Computed values

According to harmonic transition-state theory on rev-vdW-DF2, the reaction CH2CHCH* → CHCHCH* + H* on Ni/Si-terminated NiSi(010) (axes b < a < c) (remark: this method missed its lab check on barriers) has a log10 of the forward rate constant in s⁻¹ (200 °C) of 4.0, a log10 of the forward rate constant in s⁻¹ (300 °C) of 5.7, a log10 of the forward rate constant in s⁻¹ (400 °C) of 6.9 and a log10 of the backward rate constant in s⁻¹ (300 °C, per site at unit coverages) of 5.9.
At the LAK ΔSCF on r2SCAN geometries level, an O atom (of a hydroxyl; neighbours Zn at 2.02 Å (which has 4 O), In at 2.21 Å (6 O), In at 2.42 Å (5 O); H at 0.986 Å; 0.99 Å from the defect) at interstitial H (charge -1; as a hydroxyl; nearest metals Zn at 2.5 Å, Zn at 2.5 Å, Zn at 2.6 Å, Zn at 2.7 Å and In at 2.9 Å) in a-In-Zn-O (cation ratio In:Zn = 1:5) (remark: a learned potential made the glass; it may ionize in a larger cell; metals trap two of the electrons, and in HSE06 such forms are almost never as stable as charge +1; includes a lasting rearrangement of the glass; without the cell's charged background, about 0.2 eV higher per unit of positive charge) shows a core-level O 1s binding-energy shift (relative to its element's mean in the defect-free film) of 1.50 eV.
According to transition-state theory on r2SCAN+rVV10, the reaction O-H* + HfCp(NMe2)3 → O-Hf(C5H5)(NMe2)2* + HNMe2 (first ligand exchange) on hydroxylated hexagonal La2O3(0001), with 10.0 OH per nm² (1.20 nm² supercell) (remark: this method missed its lab check on barriers) has a log10 of the rate constant of crossing the barrier in s⁻¹ (from the adsorbed state, 100 °C) of 10.4, a log10 of the rate constant of crossing the barrier in s⁻¹ (from the adsorbed state, 200 °C) of 11.0, a log10 of the rate constant of crossing the barrier in s⁻¹ (from the adsorbed state, 300 °C) of 11.4 and a log10 of the rate constant of crossing the barrier in s⁻¹ (from the adsorbed state, 400 °C) of 11.7.
According to r2SCAN on r2SCAN+rVV10 geometries, a surface Ta atom (bonded to 10 Ta, and to Cl of the adsorbate; level with the adsorbate-free surface's top heavy atom; one of 6 alike) beside intact adsorbed HfCl4 on bare Ta(110) (coverage 0.81 per nm²) (remark: partly dissociated, with a bond stretched by over 18%) has a Bader charge of Ta (ground state) of 0.06 e, a Bader charge of Ta (with the core hole, counting its charge) of -0.62 e and a range of the initial-state Ta 4f7/2 shifts over the like atoms (highest less lowest) of 0.16 eV.
According to r2SCAN meta-GGA, Ti substituting for Ga at an a-type threading edge dislocation (TED) in hexagonal GaN (gallium nitride) (P6$_3$mc) (Burgers vector 1/3⟨11-20⟩, line along [0001], glide plane (1-100), core structure: 8 ring, one defect per 10.4 Å of line) (remark: this method missed its lab check in Si; the clean core has a lower form, which was corrected for; the core shifts or is rebuilt, so it depends on the defects' spacing) has a binding energy to the dislocation (positive if they attract, Fermi level 0.5 eV above the valence band) of 0.99 eV and a binding energy to the dislocation (positive if they attract, Fermi level 2.03 eV above the valence band) of 1.51 eV.
At the PBEsol ΔSCF on r2SCAN+rVV10 geometries level, a Si atom (in F2Si; bonded to 2 F, and to 2 O of the surface) of the adsorbed product of the step O-H* + O-SiF3* → (O)2SiF2* + HF (earlier: SiF4 binds at O-H and loses F as HF) on amorphous SiO2 with 4.1 OH per nm² (coverage 0.69 per nm²) (remark: its lab check passed, but had no case like this; one small patch, and a learned potential made the glass; the surface is metastable, as it has a lower form; the product may have lower forms) shows a core-level Si 2p3/2 binding energy (from the vacuum level of the adsorbate-free surface, calibrated to one measured line) of 109.79 eV and a core-level Si 2p3/2 binding-energy shift (relative to the substrate's own line) of 1.20 eV.
According to rev-vdW-DF2, the band of the antisymmetric N-H stretch of NH2 bonded to Si (one mode per cell) at the reacting site after the step N-H* + Hf(NMe2)4 → N-Hf(NMe2)3* + HNMe2 on (0001)-oriented β-Si$_3$N$_4$ with 6.0 NH$_2$ and 6.0 NH surface species per nm² (cell area 1.5 nm²) (remark: not checked against measurements; the product may have lower forms) has an infrared intensity (per cell, field normal to the surface) of 0.4 km/mol.
According to r2SCAN meta-GGA, an ordered substitutional alloy with Cl occupying 1/8 of the N sites in TiN (titanium nitride) (Fm$\bar{3}$m) (neutral Ti8N7Cl cell of symmetry Fm-3m, in tension along [100], other stresses relaxed) has a distance between the Ti-Cl neighbours that the load stretches most (at 12.5% tensile strain) of 2.740 Å, a distance between the Ti-Cl neighbours that the load stretches most (at 15% tensile strain) of 2.820 Å, a distance between the Ti-Cl neighbours that the load stretches most (at 17.5% tensile strain) of 2.896 Å, a distance between the Ti-Cl neighbours that the load stretches most (at 20% tensile strain) of 2.977 Å and a distance between the Ti-Cl neighbours that the load stretches most (at 22.5% tensile strain) of 3.043 Å.